Computed values

Within r²SCAN, As substituting for S (site 3 of 5) in a sheet of Hf2Zr2S5Te3 (1 in 15) (remark: doubtful) is found to have a substitutional energy of 2.3 eV.
Within r²SCAN, the point defect V_Ge (q = 0) in a sheet of GeTe (germanium monotelluride) (36-site supercell) is found to have a thickness t measured between outermost atomic centres of 4.926 Å, a mean radial shift ⟨Δr⟩ of the defect's first neighbours (negative if inward) of -0.016 Å and a largest host-atom relaxation distance of 0.108 Å.
A neutral Ga vacancy (site 5 of 5) in In2Ga5As5Sb2 (Cm) (42-atom cell, from the pure elements) was studied in PBEsol (remark: doubtful), where its formation energy equals 1.6 eV.
Within r²SCAN, the point defect Ta_Nb in a sheet of niobium telluride (NbTe3) (sublattice concentration 1/8) is found to have a cell length a of 3.676 Å, a unit-cell parameter b of 8.676 Å, a thickness t measured between outermost atomic centres of 4.463 Å, an average bond length at the dopant site (8 nearest neighbors) of 2.894 Å and a per-atom area change ΔA/A_0 of 0.118 %.
A neutral S interstitial in BSF (P21/m) (24-atom cell) was studied in DD-r2SCANH, where its calculated largest gap near E_F equals 5.357 eV and its calculated energy gap between occupied and unoccupied states equals 5.357 eV.
tantalum niobium cobalt silicide (TaNb3Co2Si4) (C2) was studied in r²SCAN, where its formation energy from the elements equals -0.7 eV per atom.
Within r²SCAN, Sc3NiZn2 (Cmmm) is found to have a density of states within about 0.2 eV of the Fermi energy of 0.669 states/eV per atom.
Within WC, magnesium mercury selenide (MgHgSe2) (Pmn2_1) is found to have a volume per atom of 27 Å^3/atom.
Within SevenNet-l3i5 (machine-learned potential), the point defect Pb_Ta in L12 TaCo3 (sublattice concentration 1/8) is found to have a substitutional energy of 2.5 eV.
A (1 1 0)-oriented surface of CuInSn2 intermetallic (P4/mmm) (film thickness 4.5 Å) was studied in HSEsol (remark: doubtful), where its density of states within about 0.2 eV of the Fermi energy equals 0.479 states/eV per atom.
A (1 0 0)-oriented surface of Pt2Al intermetallic (Pnma) (film thickness 10.8 Å) was studied in HSE06 (remark: doubtful: it includes the strain energy of another functional's geometry), where its surface energy per unit area equals 2.0 J/m^2.
Pb4CdSeS2Te2 (C2/m) was studied in HSE06, where its formation energy from the elements equals -0.5 eV per atom.
Within HSE06, Se substituting for O (site 1 of 2) in Ni2InTaO6 (R3) (1 in 24) is found to have a cell length a of 5.275 Å, a unit-cell parameter c of 14.31 Å, an average bond length at the dopant site (4 nearest neighbors) of 2.377 Å and a ΔV_atom/V_atom of 3.873 %.
Ga4P3As (P2221) was studied in PBEsol, where its calculated largest gap near E_F equals 1.306 eV and its calculated energy gap between occupied and unoccupied states equals 1.306 eV. Experimentally, GaP0.75As0.25 (alloy, F-43m) has a band gap of 2.12 eV (300 K, indirect, single-crystal epitaxial film, optical measurement).
Within r²SCAN, a (0 0 1)-oriented surface of MnSe2O5 (C2/c) (film thickness 7.6 Å) is found to have a calculated VBM–CBM gap of 2.1 eV.
Within HSE06, a (11-20)-oriented surface of scandium carbide (Sc5C) (R-3m) (film thickness 4.9 Å) is found to have a density of states within about 0.2 eV of the Fermi energy of 0.814 states/eV per atom.
GaVO4 (Cmcm) was studied in PBEsol, where its formation energy from the elements equals -2.2 eV per atom.
Within r²SCAN, the point defect Ca_Mo in magnesium molybdenum nitride (MgMoN2) (P6_3/mmc) (sublattice concentration 1/8) (remark: doubtful: the moment doesn't fit the electron count, so bands are partly filled on this k-mesh) is found to have a total spin moment per cell of 2.125 μB and a max. atomic spin moment m_s of 0.365 μB.
A (0 0 1)-oriented surface of RhGa4 intermetallic (P-42_1c) (film thickness 6.5 Å) was studied in SCAN (remark: doubtful: it includes the strain energy of another functional's geometry), where its surface energy per unit area equals 1.1 J/m^2.
MnCuGa intermetallic (P-62m) was studied in vdW-DF-cx, where its density of states within about 0.2 eV of the Fermi energy equals 0.604 states/eV per atom, its spin polarization around the Fermi energy equals -36.39 % and its max. atomic spin moment m_s equals 3.240 μB.
Within HSE06, Y3Pt2Ni intermetallic (P4/mmm) (remark: doubtful: it includes the strain energy of another functional's geometry) is found to have a formation energy from the elements of -1.0 eV per atom.
Within r²SCAN, Sn substituting for Al in Mn2AlB2 MAB phase (Cmmm) (1 in 5) (remark: doubtful: the cells may be in different spin or electronic states, so their differences needn't come from the stated change) is found to have a spin polarization around the Fermi energy of 20.78 %, a total spin moment per cell of 5.904 μB and a max. atomic spin moment m_s of 0.947 μB.
Within r²SCAN, the point defect Cd_In in MgAuIn intermetallic (F-43m) (sublattice concentration 1/16) is found to have a cell length a of 6.454 Å, an average bond length at the dopant site (4 nearest neighbors) of 2.818 Å and a ΔV_atom/V_atom of -0.022 %.
Within TM, the point defect V_Sc (q = 0) in yttrium scandium oxide (Y3ScO6) (Cmc2_1) (40-atom simulation cell, with respect to the elemental phases) (remark: doubtful: it includes the strain energy of another functional's geometry) is found to have a formation energy of 11.7 eV.